At the r2SCAN+rVV10 level, RbLu₂ScO₅ (space group P6̄m2, no. 187) shows a volume of 14.4 A^3/atom.
At the r2SCAN meta-GGA level, Nd₅AgSe₈ (space group I4̄, no. 82) (remark: 4f moments left out) shows a magnetization M of 0.00 μ_B/atom.
According to r2SCAN0, Rb2ThCl6 (space group P-3m1) has a calculated direct band gap of 7.41 eV, a D_calc of 3.55 g/cc and a formation energy with respect to competing phases of 34 meV per atom.
According to HSE06 hybrid DFT, Na₃CuF₄ (space group Cm, no. 8) has a calculated direct band gap of 4.43 eV.
According to DFT (PBEsol), CaRuRh₂B₂ (space group Cmmm, no. 65) has a ΔEf of -0.53 eV per atom.
According to r2SCAN+U, Fe₃O(BO₃)₂ (space group P1̄, no. 2) has a magnetization M of 0.00 μ_B/atom.
At the r2SCAN meta-GGA level, chalcopyrite LiGaTe₂ shows a D_calc of 4.58 g/cc, a formation energy with respect to competing phases of -30 meV per atom and a crystal binding energy relative to isolated atoms of 2.98 eV per atom.
According to r2SCAN with independent particles and HSE06's gap, where absorption reaches 1 per μm, Bi₂Si₂O₇ (space group P1̄, no. 2) (gap: HSE06, wavelength: 589, thickness: 500) (remark: by direct transitions alone, 0.25 eV above the indirect gap) has an absorption onset (α = 1 μm⁻¹) of 5.11 eV.
At the r2SCAN+U level, CaCo4O5 (space group Cmc21) shows a magnetization M of 0.00 μ_B/atom.
At the r2SCAN meta-GGA level, CrRh (space group P4/mmm, no. 123) shows a volume of 13.6 A^3/atom.
At the r2SCAN+rVV10 level, MnCoAs (space group P6̄2m, no. 189) shows a ΔEf of -0.30 eV per atom.
At the r2SCAN meta-GGA level, ZrInGeTe (space group P4/nmm) shows a shear modulus G of 42 GPa and an E-modulus of 103 GPa.
According to r2SCAN meta-GGA, Sc3Ni20B6 (space group Fm-3m) has a ΔEf of -0.43 eV per atom.
According to r2SCAN meta-GGA, Pa2RuSi3 (space group P6/mmm) has a calculated VBM–CBM gap of 0.00 eV.
At the the Bethe-Salpeter equation (on r2SCAN's bands) level, LiNbO₂ (space group P6₃/mmc, no. 194) shows a Bethe-Salpeter binding energy Eb of the first singlet exciton of 0.181 eV, an energy of the first bright exciton relative to the lowest singlet exciton of 0.000 meV, an E(first non-dark singlet) − E(S1) of 0.000 meV, a total oscillator strength per unit volume of the lowest-energy bright exciton of 1.98 per nm³, a first bright exciton's oscillator strength in its most strongly absorbed polarisation of 3.0 per nm³ and an exciton singlet–triplet splitting of 56.3 meV.
At the r2SCAN+rVV10 level, ordered MoTe₁.₂₅Se₀.₇₅ (space group P3m1, no. 156) shows a D_calc of 7.36 g/cc, a formation energy with respect to competing phases of 28 meV per atom and a crystal binding energy relative to isolated atoms of 4.17 eV per atom.
According to DFT (PBE), alpha-CdCrO₄ has a D_calc of 4.19 g/cc, a formation energy with respect to competing phases of -162 meV per atom and a crystal binding energy relative to isolated atoms of 4.50 eV per atom. In experiments on CdCrO4 (Cmcm), the density is 4.5 g/cm³ (orthorhombic, 298 K).
According to r2SCAN meta-GGA, BaCaZr₂O₆ (space group Cmcm, no. 63) has a calculated VBM–CBM gap of 4.01 eV.
At the PET-OMat, harmonic (on a structure that the potential relaxed and DFT didn't) level, K₃Fe₄S₆ (space group C2/m, no. 12) shows a frequency of the softest zone-centre optic mode with a machine-learning interatomic potential (negative when imaginary) of 59 cm^-1, a highest Γ-point phonon frequency without LO-TO splitting (machine-learning potential) of 358 cm^-1, a lowest vibrational wavenumber among modes that double the unit cell (machine-learned force field, negative when imaginary) of 41 cm^-1, a largest imaginary phonon frequency from a machine-learning potential (given as negative, 0 if none) of 0 cm^-1, a highest phonon frequency from a machine-learned interatomic potential of 374 cm^-1 and a ⟨ωph⟩ (ML potential) of 187 cm^-1.
At the r2SCAN+D4 level, LiCdBr₃ (space group P3m1, no. 156) shows a magnetization M of 0.00 μ_B/atom.
According to r2SCAN+rVV10, TlCr₃O₈ (space group C2/m, no. 12) has a D_calc of 4.63 g/cc, a formation energy with respect to competing phases of -2 meV per atom and a crystal binding energy relative to isolated atoms of 4.93 eV per atom.
At the r2SCAN meta-GGA level, Hf₂CuSb₃ (space group P4̄m2, no. 115) shows a bulk modulus of 102 GPa.
According to HSE06 hybrid DFT, LaFeTeO₆ (space group P3̄1c, no. 163) has a calculated VBM–CBM gap of 3.80 eV.
According to HSE06 hybrid DFT, Na₂PdSe₂ (space group Cmc2₁, no. 36) has a calculated VBM–CBM gap of 1.56 eV.